First-principles data

compound	symmetry	case	method	remark	result
zinc blende boron nitride	-	C in an interstitial position, charge -1, 1 unpaired electron	HSE06	from a small supercell, whose images affect the defect strongly	distance between C and its nearest N neighbour 1.30 angstrom; bond-stretching force constant k between C and its nearest N neighbor 60.9 eV/Å²; radial distance R of the 2 nearest B atoms from C 1.45 angstrom; k_stretch(C–B) for the 2 nearest B atoms 33.6 eV/Å²
wurtzite aluminum nitride	P6_3mc, hexagonal	C at the N position, charge +5, C relaxed off the site, like an interstitial beside a vacancy	PBEsol	-	minimum carbon–nitrogen separation within the combined coordination environment of C and its starting site 1.21 angstrom; k_stretch(C–N) for the N closest to C among those adjacent to it or to its initial site 76.1 eV/Å²; minimum carbon–aluminum separation within the combined coordination environment of C and its starting site 2.00 angstrom; k_stretch(C–Al) for the Al closest to C among those adjacent to it or to its initial site 8.3 eV/Å²; C–Al distance for the 2nd nearest Al atom among the neighbors of C and of its initial site 2.40 angstrom; spring constant for stretching between carbon and the 2nd closest aluminum atom adjacent to it or to its initial position 3.7 eV/Å²